Computed values

LDA run on trigonal ordered Ga0.875Al0.125Te0.5Se0.5 (P3m1), Ge-on-Ga substitution (Ge_Ga) (site 5 of 7), 1 in 21 finished: calculated occupied-unoccupied gap = 0.000 eV
v2-sregTM run on rhombohedral FeCo3Si4 (R3) finished: mean density of states in a window of roughly ±0.4 eV centred on EF = 0.486 states/eV per atom, spin polarisation near the Fermi level = -36.74 %, maximum atom-resolved spin moment = 0.541 μ_B
HSE06 run on SnSi2Ge3 (P-4m2), neutral Si vacancy (site 1 of 2), 24-atom cell, from the pure elements (remark: doubtful: it includes the strain energy of another functional's geometry) finished: E_form = 3.19 eV
PET-OMat-S (machine-learned potential) run on tetragonal SrCu4As2 (P4_2/mnm), neutral As interstitial (As_i), 28-atom cell, from the pure elements finished: E_form = 2.09 eV